DFT results

Q: What does r²SCAN, harmonic give for orthorhombic DyFeB4 (space group Cmmm, #65)?
A: The lowest optical phonon at Γ (negative if imaginary) by r2SCAN is 145 cm⁻¹, the highest phonon at Γ without the LO shift by r2SCAN is 942 cm⁻¹, the lowest phonon among the waves that double the cell (negative if imaginary) by r2SCAN is 112 cm⁻¹, the most imaginary phonon (negative, or 0 if there is none) by r2SCAN is 0 cm⁻¹, the top of the phonon spectrum by r2SCAN is 950 cm⁻¹ and the mean phonon frequency by r2SCAN is 477 cm⁻¹.